crystal	system	theory	remark	result
atomic Cl on the stepped Ir(211) surface	Cl coverage 1.4 atoms/nm², lowest-energy site	rev-vdW-DF2	-	maximum host-atom displacement Δr$_{max}$ 0.07 Å; lattice distortion energy of the host 0.08 eV
subsurface interstitial F under the Al-terminated γ-TiAl(110) surface	indices of the four-atom cell, 1.5 F atoms/nm², most stable site 2.15 to 5 Å deep	rev-vdW-DF2	-	maximum host-atom displacement Δr$_{max}$ 0.43 Å; lattice distortion energy of the host 0.98 eV
interstitial F in the subsurface of Al/Sc-terminated Al$_{3}$Sc(111)	areal fluorine concentration 1.1 nm⁻², lowest-energy configuration with the atom 2.15–4.3 Å below the surface	rev-vdW-DF2	-	maximum host-atom displacement Δr$_{max}$ 0.36 Å; lattice distortion energy of the host 0.69 eV
transition state for diffusion of O into the Si-terminated C54-TiSi2(111) surface	axes a < b < c, 1.5 O atoms/nm², between its most stable site on the surface and that up to 2.15 Å deep	rev-vdW-DF2	the clean surface is partly reconstructed	maximum host-atom displacement Δr$_{max}$ 0.62 Å; lattice distortion energy of the host 0.89 eV
atomic Si on the Ru(10-10) surface	1.4 Si atoms/nm², most stable site	rev-vdW-DF2	-	maximum host-atom displacement Δr$_{max}$ 0.05 Å; lattice distortion energy of the host 0.07 eV
activated complex for chlorine diffusion into the silicon-terminated (111) face of NiSi$_{2}$	Cl coverage 2.0 atoms/nm², between the most stable subsurface sites at depths of up to 2.58 Å and 2.58–5.16 Å	rev-vdW-DF2	a whole plane shifted sideways, so it may depend on the slab's size	maximum host-atom displacement Δr$_{max}$ 1.03 Å; lattice distortion energy of the host 4.06 eV
atomic P on the Cu(111) surface	2.0 P atoms/nm², most stable site	rev-vdW-DF2	-	maximum host-atom displacement Δr$_{max}$ 0.09 Å; lattice distortion energy of the host 0.07 eV
the transition state for diffusion of N into the Ni/Si-terminated NiSi(111) surface	axes b < a < c, the most weakly bound atom of an adsorbed layer of 10.4 N atoms/nm² (8 per cell), with the others left on the surface, between its most stable site up to 2.15 Å deep and that 2.15 to 4.3 Å deep	rev-vdW-DF2	a whole plane shifted sideways, so it may depend on the slab's size	Δr$_{max}$ of the host atoms (due to all N in the cell) 1.97 Å; E$_{strain}$ of the host lattice (whole cell, due to all N atoms) 6.63 eV
TS geometry for migration of atomic hydrogen into Rh(111)	the most weakly bound atom of an adsorbed layer of 14.2 H atoms/nm² (8 per cell), with the others left on the surface, between its most stable site up to 2.15 Å deep and that 2.15 to 4.3 Å deep	rev-vdW-DF2	-	Δr$_{max}$ of the host atoms (due to all H in the cell) 0.12 Å; E$_{strain}$ of the host lattice (whole cell, due to all H atoms) 0.46 eV
atomic H on the Si-terminated tetragonal MoSi2(112) surface	H coverage 1.2 atoms/nm², lowest-energy site	rev-vdW-DF2	-	maximum host-atom displacement Δr$_{max}$ 0.15 Å; lattice distortion energy of the host 0.07 eV
TS geometry for migration of atomic hydrogen into Mo(110)	H coverage 1.8 atoms/nm², between the most stable subsurface sites at depths of up to 2.15 Å and 2.15–4.3 Å	rev-vdW-DF2	-	maximum host-atom displacement Δr$_{max}$ 0.13 Å; lattice distortion energy of the host 0.31 eV
subsurface interstitial F under the Si-terminated CoSi2(111) surface	2.0 F atoms/nm², most stable site up to 2.58 Å deep	rev-vdW-DF2	-	maximum host-atom displacement Δr$_{max}$ 0.99 Å; lattice distortion energy of the host 2.22 eV
activated complex for carbon diffusion into the silicon-terminated (011) face of PtSi	axes b < a < c, 1.3 C atoms/nm², between its most stable site on the surface and that up to 2.37 Å deep	rev-vdW-DF2	the saddle leads to a state with a displaced host atom	maximum host-atom displacement Δr$_{max}$ 1.55 Å; lattice distortion energy of the host 2.36 eV
atomic O on the Si-terminated MnP-type RhSi(011) surface	axes b < a < c, 1.3 O atoms/nm², most stable site	rev-vdW-DF2	-	maximum host-atom displacement Δr$_{max}$ 0.22 Å; lattice distortion energy of the host 0.26 eV